Simulation summary

Co₂VTa₃ in Fmm2 by r2SCAN => unit-cell edge length a 4.905 angstrom, lattice parameter b 8.465 angstrom, length of lattice vector c 8.457 angstrom, density 13.46 g cm⁻³, average distance from each atom to its closest neighbor 2.520 angstrom, avg. distance from V to its 15 NNs 2.924 angstrom
Zn2Cd4SeTe5 in P3m1, +3% biaxial strain in the (0001) plane by HSE06 => unit-cell edge length a 4.625 angstrom, length of lattice vector c 21.62 angstrom, density 5.381 g cm⁻³, average distance from each atom to its closest neighbor 2.730 angstrom, minimum distance from Cd to its nearest neighbors 2.765 angstrom, distance from Cd to its farthest first-shell neighbor 2.840 angstrom
ZnCu₂Sc₃ in P4/mmm, +0.5% strain applied along the [110] axis by r2SCAN => unit-cell edge length a 3.259 angstrom, length of lattice vector c 9.885 angstrom, density 5.178 g cm⁻³, average distance from each atom to its closest neighbor 2.808 angstrom, minimum distance from Cu to its nearest neighbors 2.787 angstrom, distance from Cu to its farthest first-shell neighbor 2.834 angstrom
In₂RhMg₆ in P6̄2m by r2SCAN => unit-cell edge length a 8.111 angstrom, length of lattice vector c 3.267 angstrom, density 4.268 g cm⁻³, average distance from each atom to its closest neighbor 2.826 angstrom
half-Heusler AgMgSb by r2SCAN => unit-cell edge length a 6.506 angstrom, density 6.126 g cm⁻³, average distance from each atom to its closest neighbor 2.817 angstrom, avg. distance from Ag to its 8 NNs 2.817 angstrom
Li4CaSb2 in R-3m by r2SCAN => unit-cell edge length a 4.666 angstrom, length of lattice vector c 24.36 angstrom, density 3.377 g cm⁻³, average distance from each atom to its closest neighbor 2.824 angstrom
AgBaI₂Br in C2 by r2SCAN => unit-cell edge length a 14.93 angstrom, lattice parameter b 10.81 angstrom, length of lattice vector c 4.883 angstrom, density 4.882 g cm⁻³, average distance from each atom to its closest neighbor 2.888 angstrom, β angle of the conventional unit cell 90.61 deg
CuAu₅ in P4/mmm by r2SCAN => unit-cell edge length a 2.934 angstrom, length of lattice vector c 11.53 angstrom, density 17.54 g cm⁻³, average distance from each atom to its closest neighbor 2.785 angstrom